DFT results

crystal; system; theory; remark; molecular E_ads, negative for exothermic adsorption [eV]
clean tungsten (110) surface; "HfCl4 adsorbed on a full inhibitor layer of imidazole (bound by imidazole → C3H3N2* + ½ H2; 6.1 per nm²), 1.48 nm² surface unit cell"; rev-vdW-DF2//r2SCAN+rVV10; not checked against measurements; -0.91
hydroxyl-covered (-111) face of monoclinic-phase HfO2 with 2.3 singly coordinated and 2.3 bridging OH species per nm²; MoF6 adsorbed, 1.31 nm² surface unit cell; r2SCAN+rVV10; "not checked against measurements; includes a rearrangement of the surface; the adsorbed molecule has a nearly broken bond; the reference surface relaxed to a lower form"; -2.74
TiN(111), with a full layer of O in the places of the next N, and H on one O in three; tetraisopropoxohafnium adsorbed, 1.62 nm² cell; rev-vdW-DF2//r2SCAN+rVV10; not checked against measurements; -2.53
clean ruthenium (0001) surface; "(2,4-dimethylpentadienyl)(ethylcyclopentadienyl)ruthenium adsorbed on a full inhibitor layer of ethanol (bound by EtOH → C2H5O* + ½ H2; 5.7 per nm²), 1.57 nm² surface unit cell"; r2SCAN+rVV10; not checked against measurements; -0.61
clean copper (111) surface; "RuO4 adsorbed on a full inhibitor layer of butyltrihydroxysilane (bound by Si(nBu)(OH)3 → SiC4H11O3* + ½ H2; 5.4 per nm²), less one molecule per cell,, 1.48 nm² surface unit cell"; rev-vdW-DF2//r2SCAN+rVV10; "not checked against measurements; includes a rearrangement of the surface; it binds more strongly between the inhibitors; the reference layer relaxed to a lower form"; -0.69
amorphous SiO2 with 4.1×10¹⁴ OH/cm²; "H2O adsorbed on a full inhibitor layer of butanoic acid (bound by nPrCOOH + OH* → C4H7O2* + H2O; 3.4 per nm²), 1.45 nm² surface unit cell"; rev-vdW-DF2//r2SCAN+rVV10; "r2SCAN+rVV10 missed its lab check on layers' densities and losses; one patch of a glass that a learned potential made; the slab has a lower form"; -0.46